{"formula": "C5P4", "sg": "R3c", "xc": "rev-vdW-DF2", "bulk modulus [GPa]": 7}